Calculated properties

Task: estimate the B3LYP-D4/C-PCM result for the intermediate in the aqueous cleavage of the Si-C bond of Si(OSiH3)2(OH)-CH3 (a cluster model of a low-k organosilicate) by water (helped by NH3) (3 further explicit waters, etchant at 1 mol/L, associative path; at this point: adduct).
Answer: Si-C bond distance (bond to the leaving group) 1.878 Å

Q: What does B3LYP-D4/C-PCM give for the second transition state in the aqueous cleavage of the Si-C bond of SiF3-CH2Si(OH)3 (a cluster model of SiC or SiCO) by OH⁻ (3 further explicit waters, etchant at 1 mol/L, associative path; at this point: Si-C breaks and H transfer)?
A: The Si-C bond distance (bond to the leaving group) is 2.160 Å and the imaginary frequency magnitude is 1442 cm^-1.

Task: estimate the ωB97X-D3(BJ) result for the activated complex through which SiH(CH3)3 and SiCl(CH3)3 exchange ligands in the gas phase to form SiHCl(CH3)2 and Si(CH3)4 (step 1 of the 2-step path with 2S+1 = 1).
Answer: Si–C distance (bond formed in the reaction) 2.30 Å and MBO of the Si–C bond that forms in the reaction 0.48

Q: What does B3LYP-D4/C-PCM give for the first transition state in the aqueous cleavage of the Si-C bond of Si(OH)3-CF3 (a cluster model of a low-k film, as made or after a plasma) by OH⁻ (3 further explicit waters, etchant at 1 mol/L, associative path; at this point: Si-O forms and H transfer)?
A: The Si-C bond distance (bond to the leaving group) is 1.957 Å, the imaginary frequency magnitude is 142 cm^-1, the bond-forming Si–O distance is 2.331 Å and the angle between the forming bond and the leaving-group bond is 175 degrees.

Task: estimate the ωB97X-D3(BJ) result for the product complex of the gas-phase reaction Ru(C2H5)Cp(CO)2 + SiH(OSiH3)3 → RuH(C2H5)(CO)2 + Si(OSiH3)3(cyclo[CHCHCHCHCH]) (singlet; second reactant: a molecular model of a hydride; surface modeled: silica).
Answer: Si–C distance (bond formed in the reaction) 1.86 Å and MBO of the Si–C bond that forms in the reaction 1.05

Task: estimate the ωB97X-D3(BJ) result for the reactant complex of the gas-phase protolysis Si(CH3)3(N(CH3)2) + CH3CH2OH → Si(CH3)2(N(CH3)2)(OCH2CH3) + CH4 (spin multiplicity 1).
Answer: Si-C internuclear distance for the bond broken in going from reactants to products 1.87 Å, Mayer bond order (MBO) of the Si–C bond cleaved during the reaction 1.16, H-O internuclear distance for the bond broken in going from reactants to products 0.98 Å, Mayer bond order (MBO) of the H–O bond cleaved during the reaction 0.95, Si–O distance (bond formed in the reaction) 3.75 Å and MBO of the Si–O bond that forms in the reaction 0.00

Q: What does ωB97X-D3(BJ) give for an intermediate of the gas-phase reaction Ru(C2H5)Cp(CO)2 + Si(NH2)4 → Ru(C2H5)(NH2)(CO)2 + Si(NH2)3(cyclo[CHCHCHCHCH]) (singlet, with both the old and the new bonds; second reactant: a molecular model of an amino group; surface modeled: silicon nitride)?
A: The Si–C distance (bond formed in the reaction) is 1.95 Å and the MBO of the Si–C bond that forms in the reaction is 0.87.

Q: What does B3LYP-D4/C-PCM give for the first transition state in the aqueous cleavage of the Si-C bond of SiH-CH2 at a corner of the cage Si4(CH2)6, whose other corners bear H (a cluster model of SiC) by F⁻ (3 further explicit waters, etchant at 1 mol/L, associative path; at this point: Si-F forms)?
A: The Si-C bond distance (bond to the leaving group) is 1.953 Å, the imaginary frequency magnitude is 141 cm^-1, the bond-forming Si–F distance is 2.218 Å and the angle between the forming bond and the leaving-group bond is 171 degrees.